We ran mBEEF on Au2Sb [P63/mmc] and found that its DOS near E_F (about ±0.2 eV) is 0.335 states/eV per atom.
When fluorite-type AuIn2 (+1.5% uniaxial strain along [110], other dimensions held) is calculated with r2SCAN, the DOS near E_F (about ±0.2 eV) is 0.337 states/eV per atom, the Fermi-surface average of v_F is 12.02 10⁵ m/s, the ΔE vs. the undeformed cell is 1.048 meV per atom and the uniaxial stress (+ tensile, − compressive) is 1.155 GPa.
We ran LAK on CaScS2 [P4/mmm] (on the lattice of CaYS2) and found that its DOS near E_F (about ±0.2 eV) is 0.445 states/eV per atom and its Fermi-surface average of v_F is 5.121 10⁵ m/s.
When Ba2CuN2 [I4/mmm] is calculated with OFR2, the DOS near E_F (about ±0.2 eV) is 0.748 states/eV per atom.
When rhombohedral SnGe [R-3m, no. 166] (-2% biaxial strain in the (0001) plane) is calculated with r2SCAN, the DOS near E_F (about ±0.2 eV) is 0.155 states/eV per atom, the Fermi-surface average of v_F is 5.652 10⁵ m/s, the ΔE vs. the undeformed cell is 8.089 meV per atom and the mean in-plane normal stress in the tension-positive convention is -2.164 GPa.
We ran r2SCAN on hexagonal Zr4InB2Se [P-6m2, no. 187] and found that its DOS near E_F (about ±0.2 eV) is 0.433 states/eV per atom.
When HfTa2Ru3 [P4/mmm] is calculated with HSE06, the DOS near E_F (about ±0.2 eV) is 0.771 states/eV per atom.
When tetragonal Au8Sn [I4/mmm, no. 139] (on the lattice of Pt8Sn) is calculated with PBEsol (remark: doubtful), the DOS near E_F (about ±0.2 eV) is 0.268 states/eV per atom.
When monoclinic CrCuTe4 [P2/m, no. 10] (-3% biaxial strain in the (100) plane) is calculated with HSEsol, the DOS near E_F (about ±0.2 eV) is 0.231 states/eV per atom, the near-E_F spin polarization is 7.40 %, the max. atomic spin moment m_s is 3.242 Bohr magnetons, the ΔE vs. the undeformed cell is 14.50 meV per atom and the mean in-plane normal stress in the tension-positive convention is -3.154 GPa.
We ran PBEsol on tetragonal Y2CoPtC [P4/mmm, no. 123] and found that its DOS near E_F (about ±0.2 eV) is 0.460 states/eV per atom, its arithmetic mean of the Voigt and Reuss shear moduli is 62.79 GPa, its VRH-averaged elastic modulus E is 163.3 GPa, its elastic stiffness constant C11 is 242.7 GPa, its elastic stiffness constant C12 is 66.13 GPa and its elastic stiffness constant C13 is 60.65 GPa.
We ran HISS on Ti3Pd5 [P4/mmm] (+1.5% biaxial strain in the (001) plane) and found that its DOS near E_F (about ±0.2 eV) is 0.380 states/eV per atom, its ΔE vs. the undeformed cell is 5.612 meV per atom and its mean in-plane normal stress in the tension-positive convention is 3.897 GPa.
We ran SCAN+rVV10 on ReIn [P6/mmm] (on the lattice of MnIn) and found that its DOS near E_F (about ±0.2 eV) is 0.393 states/eV per atom.
We ran LDA on cubic ScIr2Ga [Fm-3m, no. 225] and found that its DOS near E_F (about ±0.2 eV) is 0.102 states/eV per atom.
When trigonal TiTaSnSe6 [P3m1, no. 156] (on the lattice of HfTaSnSe6) is calculated with rVV10, the DOS near E_F (about ±0.2 eV) is 0.411 states/eV per atom.
When tetragonal Ru5GeSi4 [P4/mmm, no. 123] is calculated with HISS (remark: doubtful: the k-mesh, or the interpolation on it, may be too coarse), the DOS near E_F (about ±0.2 eV) is 0.089 states/eV per atom.
When Zn3Cd [Pm-3m] is calculated with optB88-vdW, the DOS near E_F (about ±0.2 eV) is 0.334 states/eV per atom.
When orthorhombic Pb4GeSn3 [Amm2, no. 38] (-2.4% biaxial strain in the (010) plane, other dimensions held) is calculated with HSE06, the DOS near E_F (about ±0.2 eV) is 0.098 states/eV per atom, the ΔE vs. the undeformed cell is 12.29 meV per atom and the mean in-plane normal stress in the tension-positive convention is -2.369 GPa.
We ran r2SCAN on cubic Cu2O [Fm-3m, no. 225] and found that its DOS near E_F (about ±0.2 eV) is 1.327 states/eV per atom and its Fermi-surface average of v_F is 1.083 10⁵ m/s.
We ran PBEsol on tetragonal Y4FeRuNi2 [I4/mmm, no. 139] (-1.5% biaxial strain in the (110) plane) and found that its DOS near E_F (about ±0.2 eV) is 0.471 states/eV per atom, its ΔE vs. the undeformed cell is 5.342 meV per atom and its mean in-plane normal stress in the tension-positive convention is -3.192 GPa.
We ran r2SCAN-L on CuNb2S5O [P1] and found that its DOS near E_F (about ±0.2 eV) is 0.286 states/eV per atom.
When orthorhombic PdSn4 [Ccce, no. 68] (on the lattice of AuSn4) is calculated with PBEsol, the DOS near E_F (about ±0.2 eV) is 0.340 states/eV per atom.
We ran HSE12s on orthorhombic ScGe2 [Cmcm, no. 63] (+2% biaxial strain in the (001) plane) and found that its DOS near E_F (about ±0.2 eV) is 0.386 states/eV per atom, its ΔE vs. the undeformed cell is 7.434 meV per atom and its mean in-plane normal stress in the tension-positive convention is 3.101 GPa.
When NiB [P63/mmc] is calculated with PBEsol, the DOS near E_F (about ±0.2 eV) is 0.596 states/eV per atom and the Fermi-surface average of v_F is 3.732 10⁵ m/s.
We ran PBEsol on TaNbRuCu [P2/m] and found that its DOS near E_F (about ±0.2 eV) is 0.775 states/eV per atom, its Fermi-surface average of v_F is 4.698 10⁵ m/s, its arithmetic mean of the Voigt and Reuss shear moduli is 68.70 GPa, its VRH-averaged elastic modulus E is 187.2 GPa, its direction-averaged Drude plasma frequency is 6.092 eV and its mean ρ_0 × λ over crystal directions is 7.405 10⁻¹⁶ Ω m².
We ran HSE06 on hexagonal Ta2GaB [P6_3/mmc, no. 194] and found that its DOS near E_F (about ±0.2 eV) is 0.193 states/eV per atom.
We ran PBEsol on orthorhombic ScTiIr2 [Cmmm, no. 65] (on the lattice of ScHfIr2) and found that its DOS near E_F (about ±0.2 eV) is 0.654 states/eV per atom, its Fermi-surface average of v_F is 4.131 10⁵ m/s, its direction-averaged Drude plasma frequency is 4.750 eV and its mean ρ_0 × λ over crystal directions is 11.20 10⁻¹⁶ Ω m².
When tetragonal In4Co [I4/m, no. 87] (on the lattice of Mg4Co) is calculated with BEEF-vdW, the DOS near E_F (about ±0.2 eV) is 0.702 states/eV per atom.
We ran LDA on MnPbAl2 [I4/mmm] and found that its DOS near E_F (about ±0.2 eV) is 0.484 states/eV per atom, its Fermi-surface average of v_F is 6.558 10⁵ m/s, its near-E_F spin polarization is -2.05 % and its max. atomic spin moment m_s is 3.365 Bohr magnetons.
When hexagonal Mn2Ge [P6_3/mmc, no. 194] (-0.5% biaxial strain in the (0001) plane) is calculated with r2SCAN+rVV10, the DOS near E_F (about ±0.2 eV) is 0.450 states/eV per atom, the near-E_F spin polarization is -10.47 %, the max. atomic spin moment m_s is 3.405 Bohr magnetons, the ΔE vs. the undeformed cell is 0.543 meV per atom and the mean in-plane normal stress in the tension-positive convention is -1.619 GPa.
We ran HSE06 on tetragonal CuAuSn [I4/mmm, no. 139] (+0.5% biaxial strain in the (001) plane) and found that its DOS near E_F (about ±0.2 eV) is 0.247 states/eV per atom, its ΔE vs. the undeformed cell is 0.443 meV per atom and its mean in-plane normal stress in the tension-positive convention is 0.801 GPa.
When tetragonal Ni2CuAl [P4/mmm, no. 123] is calculated with WC, the DOS near E_F (about ±0.2 eV) is 0.249 states/eV per atom.
When triclinic CuInPbTe3Se [P1, no. 1] is calculated with SCAN+rVV10, the DOS near E_F (about ±0.2 eV) is 0.191 states/eV per atom.